First-principles data

non-crystalline Ga-Zn oxide of metal composition Ga:Zn = 2:1, Ga atom (neighbours O at 1.83, 1.83, 1.85 and 1.88 Å; nearest metal Ga at 2.88 Å; 1.93 Å from the defect) at an O vacancy (charge +2; the missing O was bonded to 2 Ga and 1 Zn; nearest metals Ga at 1.9 Å, Ga at 2.2 Å, Zn at 2.5 Å, Ga at 3.4 Å and Ga at 3.5 Å)
functional: r2SCAN
remark: such values missed their lab check; a learned potential made the glass; the sign means little, as η is near 1
NQCC C_Q for Ga-71: -23.1 MHz
electric field gradient asymmetry parameter: 0.90

amorphous In-Ga oxide (In:Ga = 1:5), Ga atom (bonded to 4 O; 2.38 Å from the defect) at an O vacancy (charge +2; the missing O was bonded to 3 Ga; nearest metals Ga at 1.4 Å, Ga at 2.2 Å, Ga at 2.4 Å, Ga at 3.4 Å and Ga at 3.5 Å)
functional: r2SCAN
remark: such values missed their lab check; a learned potential made the glass; the structure isn't a minimum in HSE06; includes a lasting rearrangement of the glass
NQCC C_Q for Ga-71: 35.3 MHz
electric field gradient asymmetry parameter: 0.23

Ga2O3 (amorphous), Ga atom (bonded to 4 O; 3.85 Å from the defect) at an O vacancy holding one H (charge +1; as H on metal; the missing O was bonded to 3 Ga; nearest metals Ga at 1.9 Å, Ga at 1.9 Å, Ga at 2.2 Å, Ga at 3.2 Å and Ga at 3.4 Å)
functional: r2SCAN
remark: such values missed their lab check; a learned potential made the glass; the sign means little, as η is near 1
NQCC C_Q for Ga-71: -16.3 MHz
electric field gradient asymmetry parameter: 0.95